Calculated properties

With HSE06, we obtain for CoNi5 (P4/mmm, #123) ((001) in-plane biaxial strain of +1.5%, no out-of-plane cell relaxation) a calculated energy band gap of 0.00 eV.